First-principles data

## Co (Fm-3m), Mn-F pair (Mn on Co's site and F off-centre on a vacant Co site), 108-site supercell, 2.94 Å apart, on lattice sites 2.48 Å apart, sharing no host neighbours, F beside 4 Co
r²SCAN results
shortest F-Co interatomic distance: 2.09 angstrom
displacement of F from the ideal lattice site: 0.71 angstrom